Computed values

TiRuSi (space group Pnma); r2SCAN+SOC; density of electronic states g(E) within roughly 0.4 eV on either side of the Fermi level: 0.446 states/eV per atom
MnFe6Al5, (010) film, parent-cubic {110} orientation, with a thickness of about 12 Å; DFT-LDA; E_vac − E_F: 4.74 eV
FrCs2NbO4 (space group I-42m); TASK; electron effective mass: 0.51 m_0
rhombohedral Zr2Mo2C3 (space group R3m); PET-OMAD-S (machine-learned potential); average volume per atom: 12.5 Å3/atom
Ta6VC7 (space group R-3m), Nb substituting for Ta (site 3 of 3), 16.7% Nb; r2SCAN+SOC; density of electronic states g(E) within roughly 0.4 eV on either side of the Fermi level: 0.352 states/eV per atom
rhombohedral Sb2Te3, bismuth-for-antimony substitution, site fraction 1/14; r2SCAN+rVV10; unit-cell parameter a: 4.299 Å; unit cell dimension c: 31.02 Å; mean dopant-site bond length (CN = 6): 3.145 Å; change in average atomic volume: 0.516 %
cubic Rh7Pd (space group Fm-3m), cadmium-for-palladium substitution, site fraction 1/4; DFT (PBEsol); energy of substitution: 0.24 eV
tetragonal LaCoBC(100) (space group P4/nmm), slab thickness = 9.3 Å; r2SCAN meta-GGA (remark: doubtful); E_vac − E_F: 2.97 eV
In8TeS2Se5, neutral indium vacancy defect (site 1 of 8) in a sheet, supercell of 32 atoms; r2SCAN meta-GGA (remark: doubtful); E_vac − E_F: 5.62 eV
SnGeSSe3 (space group P21/m); HSE06+D3(BJ); theoretical largest E_g near the Fermi energy: 0.766 eV; theoretical gap between the highest occupied and lowest unoccupied levels: 0.766 eV
rhombohedral CsAcTe2 (space group R-3m); r2SCAN+D3(BJ)-ATM; theoretical largest E_g near the Fermi energy: 2.237 eV; theoretical gap between the highest occupied and lowest unoccupied levels: 2.237 eV
tetragonal HfZrPd2Cu2Al2 (space group P-4m2); DFT (PBEsol); density of electronic states g(E) within roughly 0.4 eV on either side of the Fermi level: 0.412 states/eV per atom